{"compound": "Zr5Ti5Ge6", "space_group": "Amm2", "method": "r²SCAN", "interband ε2 (0.5 eV)": 49, "interband ε2 (0.75 eV)": 32, "interband ε2 (1 eV)": 25, "interband ε2 (1.25 eV)": 20, "interband ε2 (1.5 eV)": 21, "interband ε2 (2 eV)": 25}
{"compound": "hexagonal barium iridium silicide Ba2Ir12Si7", "space_group": "#174", "method": "r²SCAN", "interband ε2 (3 eV)": 15, "interband ε2 (5 eV)": 7.8}
{"compound": "tetragonal intermetallic MgMn2Ga2", "space_group": "#127", "method": "r²SCAN", "interband ε2 (3 eV)": 10, "interband ε2 (5 eV)": 12}
{"compound": "tetragonal zirconium aluminum germanide Zr4AlGe7", "space_group": "#119", "method": "r²SCAN", "interband ε2 (0.5 eV)": 40, "interband ε2 (0.75 eV)": 31, "interband ε2 (1 eV)": 36, "interband ε2 (1.25 eV)": 34, "interband ε2 (1.5 eV)": 31, "interband ε2 (2 eV)": 27}
{"compound": "cubic thorium antimonide ThSb", "space_group": "#221", "method": "r²SCAN+rVV10", "interband ε2 (3 eV)": 20, "interband ε2 (5 eV)": 11}
{"compound": "tetragonal intermetallic CoIr", "space_group": "#123", "method": "r²SCAN", "interband ε2 (3 eV)": 13, "interband ε2 (5 eV)": 7.0}
{"compound": "tetragonal intermetallic La3HfPd12", "space_group": "#123", "method": "r²SCAN", "interband ε2 (3 eV)": 20, "interband ε2 (5 eV)": 12}
{"compound": "tetragonal LaIrPH", "space_group": "#129", "method": "r²SCAN", "interband ε2 (3 eV)": 15, "interband ε2 (5 eV)": 7.5}
{"compound": "orthorhombic magnesium iridium boride MgIr4B3", "space_group": "#47", "method": "r²SCAN", "interband ε2 (0.5 eV)": 35, "interband ε2 (0.75 eV)": 15, "interband ε2 (1 eV)": 14, "interband ε2 (1.25 eV)": 17, "interband ε2 (1.5 eV)": 15, "interband ε2 (2 eV)": 12}
{"compound": "tetragonal Eu4As2O", "space_group": "#139", "method": "r²SCAN+rVV10", "interband ε2 (0.5 eV)": 17, "interband ε2 (0.75 eV)": 18, "interband ε2 (1 eV)": 13, "interband ε2 (1.25 eV)": 7.6, "interband ε2 (1.5 eV)": 5.4, "interband ε2 (2 eV)": 4.1}
{"compound": "monoclinic AlTa6C3S6", "space_group": "#12", "method": "r²SCAN", "interband ε2 (3 eV)": 13, "interband ε2 (5 eV)": 10}
{"compound": "tetragonal calcium nickel platinum arsenide Ca2Ni4PtAs3", "space_group": "#115", "method": "r²SCAN", "interband ε2 (3 eV)": 6.3, "interband ε2 (5 eV)": 7.2}
{"compound": "monoclinic lanthanum platinum germanide La2Pt6Ge", "space_group": "#12", "method": "r²SCAN", "interband ε2 (3 eV)": 13, "interband ε2 (5 eV)": 8.9}
{"compound": "hexagonal intermetallic TiCuAl", "space_group": "#189", "method": "r²SCAN", "interband ε2 (0.5 eV)": 40, "interband ε2 (0.75 eV)": 27, "interband ε2 (1 eV)": 34, "interband ε2 (1.25 eV)": 41, "interband ε2 (1.5 eV)": 26, "interband ε2 (2 eV)": 22}
{"compound": "Y6PN2S2", "space_group": "C2/m", "method": "r²SCAN", "interband ε2 (3 eV)": 5.4, "interband ε2 (5 eV)": 6.1}
{"compound": "La2Rh3IrP4", "space_group": "P-4m2", "method": "r²SCAN", "interband ε2 (0.5 eV)": 49, "interband ε2 (0.75 eV)": 28, "interband ε2 (1 eV)": 21, "interband ε2 (1.25 eV)": 19, "interband ε2 (1.5 eV)": 23, "interband ε2 (2 eV)": 17}